CoSbS (P2_13), temperature: 600, carriers: electrons, doping: 19; phonons at Γ and the response to a field (r²SCAN+rVV10); low-frequency dielectric constant used as input to AMSET 26.7; effective polar phonon frequency in energy units 32 meV
Cd2OS (I-42d); phonons at Γ and the response to a field (r²SCAN); low-frequency dielectric constant used as input to AMSET 10.9; effective polar phonon frequency in energy units 44 meV